| Compound | Case | Method | Remark | Mean length of the bonds involved in the stretch [Å] | Axial component of the bond's Cartesian interatomic force constant [eV/Å²] |
|---|---|---|---|---|---|
| amorphous SiO2 with 4.1 OH per nm² | band of the antisymmetric Si-O stretch of O bonded to two Si (one mode per cell) at the reacting site after the step O-H* + SiMe3(NEt2) → O-SiMe2(NEt2)* + CH4, 1.5 nm² cell | r2SCAN+rVV10 | one small patch, and a learned potential made the glass; the product may have lower forms | 1.615 | 26.5 |